intermetallic ScNbFe3Ni (space group R3m) / revTPSS / volume: 13 Å^3/atom
YMn2CmO3Se2 (space group C222) / r2SCAN / noncollinear (NCL) energy gain ΔE vs. the lowest collinear (CL) state: 0.0 meV per magnetic atom / energy lowering due to spin noncollinearity with the structure frozen: 0.0 meV per magnetic atom / energy gain of noncoplanar order over the lowest coplanar or collinear state: 0.0 meV per magnetic atom / stabilization energy of the most stable spin configuration found, collinear or not, relative to the trial's own configuration: 0.0 meV per magnetic atom / resultant moment per magnetic site with spin orientations relaxed: 0.00 μ_B / magnetisation μ₀M with spins free to rotate: 0.00 T
intermetallic NiPd2Zn (111) (space group P4/mmm) / r2SCAN / surface energy σ: 1.6 J/m^2
Ga2O (gallium oxide) (space group P2_1/c) / r2SCAN / volume: 16 Å^3/atom
CuCd4O5 (copper cadmium oxide) (space group P2_1/c) / r2SCAN+U / theoretical E_gap: 0.2 eV
KTiTe2 (potassium titanium telluride) (space group P-3m1) / r2SCAN / mass per unit volume: 4.63 g cm⁻³ / energy of cohesion: 3.55 eV/atom
Ag2HfV2O8 (space group P-3), no spin / r2SCAN+U / mass per unit volume: 5.15 g cm⁻³
intermetallic Mn2FeIr (10-10) (space group P3_121) / r2SCAN / surface energy σ: 2.2 J/m^2
luzonite-type InGa3P4 / r2SCAN / E_f: -0.5 eV/atom
TaNb3C4 (tantalum niobium carbide) (space group R-3m) / r2SCAN / shear modulus of elasticity: 219 GPa / Young's modulus (Y): 535 GPa
Fe8O9(OH)6 (space group P1) / r2SCAN+U+rVV10 / theoretical E_gap: 2.0 eV
Ba7Tc8O24 (space group Pm-3m) / r2SCAN / E_f: -2.3 eV/atom